Relaxed structures from a DFT study of Sc on Al's site at the threading edge (a-type) dislocation in AlN (P63mc)

They can include metastable forms and reference structures, such as a clean host or a free molecule. Learned potentials proposed many of the starting structures, and made any amorphous part.

The defect in the dipole's cell (Al339N340Sc, charge -2), relaxed in r2SCAN:
680
Lattice="26.4386 0 -0.0002 1.6211 26.9622 -0.0001 0 0 9.9566" pbc="T T T"
Al 20.101 21.655 0.001
Al 16.87 22.091 -0.001
N 6.086 8.856 1.847
N 8.93 9.11 1.828
N 22.167 16.205 1.817
N 23.51 19.017 1.811
N 26.349 19.363 1.848
N 18.958 0.15 1.903
N 22.218 0.142 1.897
N 15.65 0.31 1.903
N 25.533 0.291 1.895
N 2.413 0.467 1.895
N 12.339 0.493 1.901
N 5.732 0.649 1.901
N 9.025 0.708 1.907
N 20.603 2.805 1.897
N 23.823 2.836 1.896
N 17.386 2.863 1.902
N 0.657 2.967 1.896
N 14.119 3.015 1.905
N 3.969 3.149 1.9
N 10.795 3.227 1.899
N 7.343 3.379 1.911
N 19.057 5.506 1.895
N 22.201 5.483 1.893
N 25.366 5.543 1.893
N 15.912 5.607 1.899
N 2.129 5.69 1.897
N 12.749 5.781 1.893
N 5.367 5.93 1.905
N 8.555 6.433 1.894
N 20.651 8.187 1.885
N 23.699 8.201 1.883
N 17.615 8.265 1.889
N 26.728 8.312 1.883
N 14.611 8.418 1.892
N 3.257 8.524 1.878
N 11.661 8.603 1.884
N 19.181 10.939 1.877
N 22.162 10.89 1.873
N 25.138 10.967 1.873
N 16.231 11.098 1.884
N 1.632 11.171 1.876
N 13.307 11.292 1.885
N 4.52 11.448 1.87
N 10.456 11.6 1.868
N 7.439 11.666 1.859
N 20.682 13.596 1.861
N 23.639 13.607 1.857
N 17.761 13.773 1.876
N 26.554 13.819 1.869
N 14.848 13.983 1.883
N 3.015 14.082 1.873
N 11.948 14.211 1.879
N 5.955 14.28 1.872
N 8.962 14.315 1.874
N 19.28 16.422 1.86
N 25.055 16.442 1.855
N 1.507 16.728 1.867
N 16.382 16.667 1.877
N 4.457 16.919 1.874
N 13.455 16.863 1.881
N 7.46 17.001 1.878
N 10.474 16.98 1.881
N 20.87 19.037 1.875
N 18.007 19.329 1.864
N 2.881 19.548 1.871
N 15.046 19.513 1.882
N 12.029 19.638 1.886
N 5.918 19.66 1.88
N 8.977 19.689 1.885
N 20.133 21.876 1.933
N 24.27 21.902 1.866
N 16.903 22.076 1.904
N 27.482 22.093 1.888
N 13.721 22.249 1.896
N 4.238 22.254 1.886
N 7.41 22.344 1.89
N 10.565 22.34 1.893
N 22.201 24.373 1.9
N 18.8 24.581 1.898
N 25.605 24.587 1.89
N 2.481 24.766 1.889
N 15.494 24.772 1.9
N 5.759 24.928 1.893
N 9.001 25.008 1.898
N 12.225 24.95 1.9
Sc 22.244 20.739 2.221
Al 22.18 17.94 2.425
Al 19.38 18.225 2.443
Al 24.993 18.242 2.439
Al 18.49 21.086 2.441
Al 25.896 21.116 2.439
Al 20.416 23.611 2.449
Al 23.973 23.632 2.447
Al 22.213 1.945 2.475
Al 18.986 1.952 2.478
Al 15.725 2.095 2.483
Al 25.484 2.075 2.477
Al 2.347 2.251 2.477
Al 12.437 2.263 2.49
Al 5.691 2.453 2.477
Al 9.039 2.53 2.482
Al 20.623 4.6 2.481
Al 23.794 4.631 2.479
Al 17.462 4.66 2.484
Al 0.562 4.753 2.48
Al 14.299 4.8 2.492
Al 3.81 4.934 2.479
Al 7.154 5.201 2.475
Al 19.111 7.302 2.484
Al 22.18 7.278 2.482
Al 25.249 7.337 2.482
Al 16.064 7.405 2.49
Al 1.853 7.477 2.485
Al 13.055 7.568 2.499
Al 4.818 7.691 2.483
Al 10.073 7.838 2.502
Al 7.594 8.042 2.462
Al 20.66 9.979 2.48
Al 23.671 9.993 2.478
Al 17.664 10.062 2.484
Al 26.662 10.107 2.479
Al 14.708 10.22 2.487
Al 3.164 10.32 2.478
Al 11.772 10.424 2.482
Al 6.046 10.614 2.477
Al 8.929 10.795 2.477
Al 19.182 12.728 2.476
Al 22.164 12.674 2.47
Al 25.145 12.754 2.471
Al 16.25 12.901 2.481
Al 1.635 12.968 2.475
Al 13.33 13.1 2.481
Al 4.537 13.229 2.478
Al 7.463 13.412 2.482
Al 10.433 13.355 2.485
Al 20.68 15.371 2.461
Al 23.657 15.379 2.456
Al 17.774 15.575 2.471
Al 26.567 15.614 2.467
Al 14.868 15.79 2.478
Al 3.028 15.874 2.473
Al 11.94 15.991 2.484
Al 5.974 16.051 2.48
Al 8.963 16.087 2.483
Al 1.435 18.526 2.462
Al 16.487 18.475 2.469
Al 4.42 18.703 2.474
Al 13.513 18.653 2.48
Al 7.452 18.782 2.479
Al 10.494 18.763 2.481
Al 2.675 21.323 2.465
Al 15.275 21.292 2.472
Al 5.842 21.443 2.472
Al 12.124 21.423 2.478
Al 8.987 21.474 2.477
Al 17.106 23.847 2.471
Al 27.301 23.864 2.46
Al 4.151 24.035 2.469
Al 13.826 24.034 2.476
Al 7.393 24.133 2.474
Al 10.602 24.13 2.477
Al 22.205 26.203 2.466
Al 18.89 26.357 2.472
Al 25.526 26.36 2.472
Al 2.408 26.545 2.472
Al 15.582 26.551 2.481
Al 5.724 26.718 2.473
Al 12.265 26.746 2.478
Al 9.008 26.809 2.475
Al 11.265 4.876 2.584
N 7.548 8.011 4.322
N 8.925 10.773 4.331
N 20.67 15.332 4.341
N 23.674 15.343 4.336
N 22.186 17.883 4.288
N 19.347 18.181 4.326
N 25.006 18.212 4.317
N 18.983 1.982 4.389
N 22.217 1.972 4.386
N 15.72 2.127 4.391
N 25.485 2.101 4.384
N 2.349 2.281 4.386
N 12.423 2.305 4.395
N 5.695 2.482 4.395
N 9.045 2.562 4.403
N 20.623 4.612 4.383
N 23.795 4.645 4.381
N 17.461 4.673 4.386
N 0.558 4.768 4.382
N 14.289 4.819 4.389
N 3.801 4.949 4.385
N 11.139 4.987 4.367
N 7.142 5.209 4.394
N 19.111 7.297 4.377
N 22.179 7.275 4.374
N 25.245 7.332 4.372
N 16.067 7.395 4.379
N 1.839 7.465 4.369
N 13.071 7.548 4.377
N 4.786 7.666 4.362
N 10.104 7.747 4.373
N 17.656 10.042 4.372
N 20.657 9.964 4.368
N 23.675 9.978 4.366
N 26.671 10.088 4.366
N 14.701 10.198 4.375
N 3.174 10.297 4.366
N 11.766 10.391 4.376
N 6.048 10.596 4.35
N 22.167 12.649 4.356
N 19.169 12.7 4.361
N 25.163 12.727 4.357
N 1.655 12.944 4.363
N 16.233 12.873 4.37
N 13.313 13.072 4.374
N 4.553 13.209 4.361
N 10.421 13.333 4.361
N 7.469 13.394 4.355
N 17.755 15.543 4.358
N 26.585 15.59 4.352
N 14.849 15.762 4.371
N 3.045 15.853 4.361
N 5.984 16.037 4.363
N 11.926 15.971 4.37
N 8.96 16.074 4.366
N 16.472 18.448 4.365
N 1.445 18.506 4.355
N 13.504 18.639 4.374
N 4.426 18.694 4.366
N 7.454 18.777 4.371
N 10.49 18.756 4.374
N 22.607 20.704 4.384
N 18.457 21.076 4.368
N 25.896 21.115 4.363
N 2.672 21.33 4.373
N 15.269 21.294 4.381
N 12.122 21.427 4.383
N 5.842 21.451 4.377
N 8.986 21.48 4.38
N 20.445 23.68 4.384
N 23.934 23.675 4.374
N 17.104 23.88 4.39
N 27.299 23.893 4.374
N 4.154 24.059 4.38
N 10.6 24.146 4.386
N 13.821 24.056 4.389
N 7.396 24.151 4.383
N 22.203 26.25 4.39
N 18.887 26.402 4.388
N 25.525 26.387 4.385
N 2.412 26.577 4.383
N 15.576 26.586 4.392
N 5.73 26.748 4.387
N 9.01 26.833 4.391
N 12.261 26.775 4.393
Al 5.344 5.94 4.949
Al 8.525 6.504 4.932
Al 8.915 9.062 4.947
Al 25.042 16.45 4.941
Al 23.45 19.055 4.885
Al 26.305 19.345 4.948
Al 24.1 21.834 4.886
Al 27.432 22.095 4.94
Al 18.956 0.168 4.964
Al 22.216 0.157 4.96
Al 15.657 0.329 4.97
Al 25.523 0.303 4.961
Al 2.407 0.489 4.963
Al 12.346 0.517 4.968
Al 5.731 0.669 4.963
Al 9.027 0.722 4.965
Al 20.604 2.814 4.965
Al 17.389 2.876 4.967
Al 23.822 2.85 4.963
Al 0.651 2.984 4.963
Al 14.125 3.032 4.964
Al 3.962 3.17 4.962
Al 10.803 3.278 4.957
Al 7.34 3.4 4.96
Al 19.06 5.509 4.968
Al 22.2 5.489 4.966
Al 15.917 5.609 4.967
Al 25.36 5.551 4.963
Al 2.115 5.697 4.959
Al 12.73 5.779 4.952
Al 20.651 8.185 4.969
Al 23.697 8.2 4.967
Al 17.617 8.26 4.971
Al 26.724 8.307 4.968
Al 14.615 8.408 4.974
Al 3.248 8.508 4.968
Al 11.652 8.574 4.969
Al 6.08 8.836 4.957
Al 19.177 10.933 4.97
Al 22.163 10.886 4.967
Al 25.144 10.96 4.967
Al 16.226 11.087 4.971
Al 1.64 11.158 4.966
Al 13.299 11.272 4.972
Al 4.53 11.433 4.965
Al 7.446 11.644 4.965
Al 10.438 11.572 4.97
Al 20.68 13.591 4.964
Al 23.645 13.603 4.962
Al 17.756 13.765 4.966
Al 26.561 13.812 4.959
Al 14.841 13.966 4.97
Al 3.027 14.068 4.963
Al 11.935 14.191 4.973
Al 5.965 14.265 4.967
Al 8.96 14.303 4.969
Al 22.17 16.208 4.962
Al 19.286 16.415 4.959
Al 1.505 16.716 4.957
Al 16.386 16.653 4.966
Al 13.454 16.847 4.973
Al 4.458 16.908 4.966
Al 7.461 16.993 4.969
Al 10.472 16.97 4.972
Al 20.89 18.938 4.986
Al 18.043 19.301 4.973
Al 2.86 19.541 4.962
Al 15.068 19.498 4.974
Al 12.038 19.631 4.973
Al 5.91 19.657 4.968
Al 8.978 19.687 4.971
Al 20.025 21.959 5.038
Al 16.926 22.078 4.969
Al 4.22 22.262 4.961
Al 10.571 22.345 4.969
Al 13.738 22.251 4.97
Al 7.407 22.351 4.966
Al 22.193 24.406 4.96
Al 18.813 24.604 4.987
Al 25.568 24.572 4.953
Al 2.464 24.78 4.959
Al 15.509 24.786 4.971
Al 5.754 24.944 4.963
Al 9.003 25.02 4.966
Al 12.232 24.961 4.968
N 6.086 8.856 6.826
N 8.929 9.11 6.806
N 4.52 11.448 6.848
N 10.456 11.6 6.846
N 7.439 11.666 6.837
N 20.684 13.605 6.84
N 23.637 13.617 6.838
N 26.553 13.819 6.845
N 5.954 14.279 6.85
N 22.168 16.241 6.82
N 19.275 16.428 6.834
N 25.055 16.443 6.82
N 1.506 16.727 6.846
N 23.537 19.018 6.756
N 20.832 19.051 6.772
N 17.986 19.327 6.844
N 26.354 19.359 6.832
N 2.883 19.549 6.848
N 19.984 21.932 6.827
N 24.256 21.871 6.801
N 27.489 22.098 6.839
N 22.216 0.139 6.877
N 18.956 0.152 6.88
N 15.648 0.317 6.882
N 25.53 0.284 6.872
N 2.412 0.466 6.873
N 12.338 0.494 6.879
N 5.732 0.649 6.879
N 9.025 0.708 6.885
N 20.603 2.805 6.875
N 23.823 2.835 6.875
N 17.386 2.865 6.88
N 0.655 2.965 6.875
N 14.118 3.018 6.884
N 3.968 3.148 6.878
N 10.795 3.228 6.877
N 7.343 3.379 6.889
N 19.057 5.506 6.874
N 22.201 5.484 6.871
N 25.366 5.543 6.872
N 15.912 5.607 6.878
N 2.128 5.69 6.876
N 12.748 5.782 6.871
N 5.367 5.93 6.883
N 8.555 6.433 6.872
N 20.651 8.188 6.864
N 23.698 8.202 6.862
N 17.616 8.266 6.867
N 26.728 8.313 6.861
N 14.611 8.418 6.87
N 3.256 8.524 6.856
N 11.661 8.604 6.863
N 19.182 10.942 6.856
N 22.162 10.893 6.852
N 25.137 10.97 6.852
N 16.232 11.099 6.862
N 1.631 11.171 6.854
N 13.307 11.291 6.863
N 17.761 13.776 6.852
N 14.847 13.982 6.861
N 3.015 14.082 6.851
N 11.947 14.211 6.857
N 8.962 14.315 6.853
N 16.378 16.665 6.855
N 4.456 16.919 6.852
N 13.453 16.862 6.86
N 7.46 17.001 6.857
N 10.473 16.98 6.859
N 15.038 19.512 6.859
N 12.026 19.637 6.863
N 5.918 19.66 6.858
N 8.977 19.689 6.862
N 16.873 22.08 6.856
N 13.714 22.25 6.868
N 4.24 22.255 6.859
N 7.41 22.344 6.867
N 10.563 22.341 6.869
N 22.198 24.372 6.886
N 18.79 24.601 6.892
N 25.594 24.564 6.865
N 2.48 24.765 6.865
N 15.49 24.776 6.877
N 5.759 24.928 6.87
N 9.001 25.008 6.875
N 12.224 24.951 6.877
Al 7.594 8.042 7.44
Al 20.677 15.384 7.444
Al 23.654 15.393 7.442
Al 26.566 15.611 7.443
Al 22.142 18.008 7.418
Al 19.368 18.24 7.445
Al 25.015 18.218 7.429
Al 1.446 18.522 7.445
Al 18.434 21.088 7.447
Al 25.968 21.12 7.421
Al 2.683 21.326 7.437
Al 5.844 21.443 7.449
Al 23.96 23.626 7.435
Al 27.306 23.864 7.438
Al 4.152 24.036 7.445
Al 25.523 26.349 7.446
Al 2.409 26.544 7.449
Al 22.213 1.942 7.455
Al 18.987 1.953 7.458
Al 15.724 2.098 7.464
Al 25.482 2.072 7.454
Al 2.347 2.251 7.455
Al 12.436 2.264 7.468
Al 5.691 2.453 7.455
Al 9.039 2.53 7.46
Al 20.623 4.6 7.459
Al 23.794 4.631 7.458
Al 17.462 4.661 7.463
Al 0.562 4.752 7.458
Al 14.299 4.802 7.471
Al 3.81 4.934 7.457
Al 7.154 5.201 7.453
Al 19.112 7.303 7.463
Al 22.18 7.279 7.46
Al 25.249 7.337 7.461
Al 16.065 7.405 7.468
Al 1.853 7.477 7.463
Al 13.055 7.568 7.477
Al 4.818 7.691 7.461
Al 10.073 7.838 7.481
Al 20.66 9.981 7.458
Al 23.67 9.994 7.457
Al 17.665 10.063 7.462
Al 26.661 10.108 7.458
Al 14.708 10.221 7.465
Al 3.163 10.32 7.456
Al 11.772 10.424 7.46
Al 6.046 10.614 7.455
Al 8.929 10.795 7.455
Al 19.184 12.733 7.455
Al 22.163 12.678 7.45
Al 25.142 12.758 7.451
Al 16.251 12.901 7.459
Al 1.634 12.968 7.452
Al 13.329 13.1 7.46
Al 4.537 13.228 7.456
Al 7.463 13.412 7.461
Al 10.433 13.355 7.463
Al 17.773 15.577 7.454
Al 14.865 15.788 7.458
Al 3.028 15.873 7.452
Al 11.938 15.99 7.463
Al 5.973 16.051 7.459
Al 8.962 16.086 7.462
Al 16.473 18.47 7.458
Al 4.422 18.703 7.453
Al 13.507 18.653 7.46
Al 7.452 18.782 7.457
Al 10.492 18.763 7.46
Al 23.025 20.629 7.486
Al 15.261 21.294 7.452
Al 12.12 21.423 7.454
Al 8.986 21.475 7.454
Al 20.416 23.578 7.474
Al 17.098 23.844 7.452
Al 13.824 24.034 7.453
Al 7.394 24.133 7.451
Al 10.601 24.13 7.454
Al 22.2 26.2 7.452
Al 18.888 26.365 7.466
Al 15.581 26.552 7.459
Al 5.724 26.719 7.451
Al 12.264 26.747 7.456
Al 9.007 26.809 7.453
Al 11.265 4.877 7.562
N 11.139 4.988 9.346
N 1.838 7.466 9.348
N 4.786 7.666 9.341
N 7.548 8.011 9.3
N 20.658 9.965 9.346
N 23.674 9.979 9.344
N 26.669 10.09 9.344
N 3.174 10.296 9.344
N 6.049 10.596 9.328
N 8.925 10.773 9.309
N 19.172 12.703 9.34
N 22.165 12.655 9.334
N 25.156 12.736 9.335
N 1.656 12.94 9.341
N 16.232 12.87 9.348
N 4.554 13.207 9.339
N 10.42 13.332 9.339
N 7.469 13.393 9.333
N 20.667 15.344 9.317
N 23.661 15.37 9.317
N 17.748 15.533 9.339
N 26.59 15.579 9.329
N 3.048 15.85 9.34
N 5.985 16.036 9.341
N 11.924 15.97 9.348
N 8.96 16.073 9.345
N 22.127 17.986 9.276
N 19.306 18.16 9.316
N 25.04 18.181 9.3
N 16.442 18.442 9.347
N 1.464 18.501 9.332
N 4.434 18.693 9.344
N 7.455 18.776 9.349
N 23.132 20.691 9.283
N 18.287 21.098 9.345
N 26.042 21.136 9.331
N 2.711 21.335 9.348
N 18.984 1.974 9.368
N 22.216 1.968 9.365
N 15.723 2.12 9.371
N 25.487 2.105 9.361
N 2.35 2.284 9.364
N 12.422 2.306 9.374
N 5.695 2.484 9.373
N 9.044 2.563 9.381
N 20.623 4.61 9.361
N 23.794 4.645 9.36
N 17.462 4.67 9.364
N 0.558 4.77 9.36
N 14.291 4.817 9.367
N 3.801 4.95 9.363
N 7.142 5.21 9.373
N 19.112 7.297 9.355
N 22.178 7.275 9.353
N 25.245 7.333 9.351
N 16.068 7.394 9.358
N 13.071 7.547 9.355
N 10.104 7.747 9.351
N 17.657 10.043 9.35
N 14.701 10.197 9.353
N 11.766 10.39 9.354
N 13.312 13.071 9.353
N 14.845 15.759 9.35
N 13.491 18.638 9.353
N 10.486 18.755 9.353
N 15.22 21.301 9.364
N 12.107 21.429 9.361
N 5.852 21.451 9.354
N 8.985 21.481 9.358
N 20.449 23.59 9.387
N 23.983 23.682 9.351
N 17.081 23.886 9.37
N 27.322 23.903 9.354
N 4.162 24.063 9.358
N 10.598 24.148 9.364
N 13.812 24.061 9.368
N 7.398 24.153 9.362
N 22.203 26.231 9.371
N 18.893 26.379 9.377
N 25.534 26.397 9.358
N 2.418 26.585 9.36
N 15.572 26.591 9.37
N 5.732 26.751 9.365
N 9.01 26.835 9.369
N 12.259 26.778 9.372
Al 22.216 0.149 9.936
Al 18.957 0.153 9.942
Al 15.662 0.316 9.947
Al 25.528 0.309 9.939
Al 2.41 0.494 9.941
Al 12.344 0.519 9.946
Al 5.732 0.671 9.942
Al 9.026 0.724 9.943
Al 20.603 2.811 9.943
Al 23.822 2.849 9.94
Al 17.39 2.872 9.945
Al 0.651 2.986 9.94
Al 14.127 3.028 9.942
Al 3.963 3.172 9.94
Al 10.803 3.278 9.935
Al 7.34 3.401 9.939
Al 19.06 5.508 9.946
Al 22.2 5.488 9.944
Al 15.918 5.608 9.945
Al 25.36 5.551 9.941
Al 2.115 5.699 9.937
Al 12.731 5.777 9.93
Al 5.344 5.94 9.928
Al 8.525 6.504 9.911
Al 20.651 8.186 9.947
Al 23.697 8.201 9.945
Al 17.617 8.26 9.949
Al 26.723 8.308 9.945
Al 3.248 8.508 9.946
Al 11.652 8.573 9.948
Al 6.08 8.836 9.936
Al 8.916 9.062 9.925
Al 19.178 10.935 9.947
Al 22.162 10.89 9.945
Al 25.141 10.965 9.944
Al 16.226 11.085 9.95
Al 1.64 11.157 9.945
Al 4.53 11.432 9.943
Al 7.446 11.644 9.943
Al 10.438 11.571 9.948
Al 20.681 13.603 9.941
Al 23.637 13.621 9.937
Al 17.755 13.762 9.945
Al 26.563 13.807 9.94
Al 14.841 13.964 9.948
Al 3.027 14.066 9.942
Al 5.965 14.265 9.945
Al 8.96 14.302 9.947
Al 22.149 16.275 9.913
Al 19.279 16.424 9.934
Al 25.053 16.436 9.933
Al 1.507 16.713 9.935
Al 16.384 16.652 9.943
Al 4.46 16.908 9.944
Al 7.461 16.993 9.948
Al 23.498 19.021 9.919
Al 20.797 19.179 9.921
Al 18.019 19.317 9.93
Al 26.329 19.349 9.922
Al 2.872 19.543 9.941
Al 15.051 19.504 9.95
Al 5.914 19.658 9.946
Al 8.977 19.687 9.949
Al 24.323 21.87 9.944
Al 27.502 22.11 9.945
Al 4.24 22.267 9.942
Al 10.564 22.347 9.948
Al 7.41 22.352 9.946
Al 22.192 24.363 9.927
Al 18.833 24.543 9.941
Al 25.589 24.592 9.934
Al 2.476 24.791 9.939
Al 15.503 24.792 9.947
Al 5.758 24.948 9.942
Al 9.003 25.022 9.945
Al 12.228 24.965 9.946
Al 14.615 8.407 9.953
Al 13.299 11.271 9.95
Al 11.934 14.191 9.951
Al 13.452 16.847 9.95
Al 10.471 16.97 9.95
Al 12.031 19.632 9.952
Al 13.715 22.256 9.951
